Calculated properties

SnSi₃O₈ (C2) was studied in DFT (PBE), where its CBM effective mass equals 0.80 m₀.

GaAl2PAs2 (P3m1) (-0.75% uniaxial strain along [0001]) was studied in r2SCAN meta-GGA, where its CBM effective mass equals 0.34 m₀.

Within LDA (VWN), AlTaO₄ (P-4m2) (remark: doubtful) is found to have a CBM effective mass of 0.79 m₀.

Sn₃GeSi₂N₈ (Imm2) (biaxially strained by -2.4% in the (010) plane) was studied in DFT (PBEsol), where its CBM effective mass equals 0.21 m₀.

Sb₂Sn₂O₇ (Fd-3m) was studied in r2SCAN meta-GGA, where its CBM effective mass equals 0.40 m₀.

double perovskite LiLa₂RuO₆ (biaxially strained by -2.25% in the (010) plane) was studied in TPSS, where its CBM effective mass equals 1.54 m₀.

AgScO₂ (I4₁/amd) was studied in vdW-DF, where its CBM effective mass equals 0.35 m₀.

NaNbO₃ (Pm-3m) was studied in r2SCAN meta-GGA (remark: doubtful), where its CBM effective mass equals 0.42 m₀.

Ba₅Cl₂Br₈ (P4/n) was studied in DFT (PBE), where its CBM effective mass equals 0.75 m₀.

Cu₂GaAlSe₄ (I-4) was studied in DFT (PBE), where its CBM effective mass equals 0.08 m₀.

Within PBE+D3, GaAlO₃ (R-3c) (at the lattice parameters of InAlO₃) is found to have a CBM effective mass of 0.24 m₀.

PbGeSi2O8 (P3) was studied in revTPSS, where its CBM effective mass equals 0.84 m₀.

Within rSCAN, Pb₂BiTaO₆ (Amm2) is found to have a CBM effective mass of 0.55 m₀.

Within DFT (PBEsol), hexagonal YAlO₃ (P6₃/mmc) is found to have a CBM effective mass of 0.40 m₀.

InGa7P5As3 (Cm) (+1% uniaxial strain along [010]) was studied in DFT (PBE), where its CBM effective mass equals 0.05 m₀.

Within DFT (PBE), KNaTa2O6 (P4/mmm) (remark: doubtful) is found to have a CBM effective mass of 0.41 m₀.

GeSi9 (I-4) was studied in DFT (PBEsol) (remark: doubtful), where its CBM effective mass equals 0.26 m₀.

Ga₂AsP (P2₁/m) was studied in DFT (PBE) (remark: doubtful), where its CBM effective mass equals 0.18 m₀.

K₅NaS₃ (P-62m) was studied in DFT-LDA, where its CBM effective mass equals 0.29 m₀.

Zn₂STe (P-4m2) (biaxially strained by -2.25% in the (110) plane) was studied in rev-vdW-DF2, where its CBM effective mass equals 0.10 m₀.

Within DFT (PBE), a sheet of MoTe2 (-0.5% biaxial strain in its plane) is found to have a CBM effective mass of 0.58 m₀.

MgCdZn₂O₄ (Amm2) (biaxially strained by +2.4% in the (001) plane) was studied in DFT (PBE), where its CBM effective mass equals 0.18 m₀.

Within DFT (PBEsol), GeSi₅N₈ (Pm) ((001) biaxial strain, ε∥ = +3%, ε⊥ = 0) is found to have a CBM effective mass of 0.43 m₀.

Within r2SCAN meta-GGA, BaPbSn2O6 (P4/mmm) is found to have a CBM effective mass of 0.25 m₀.